{"compound": "Ru(CH2CHCHCH)(PhEt) adsorbed on Ru(10-11)", "system": "PhEt: ethylbenzene", "method": "rev-vdW-DF2", "shortest ruthenium-ruthenium bond from adsorbate to surface [Å]": 2.46, "shortest interfacial C–Ru bond, adsorbate C to surface Ru [Å]": 2.13, "longest C-C bond length in the adsorbate [Å]": 1.53, "longest Ru-C bond length in the adsorbate [Å]": 2.32, "C-H bond length of the adsorbed species [Å]": 1.14}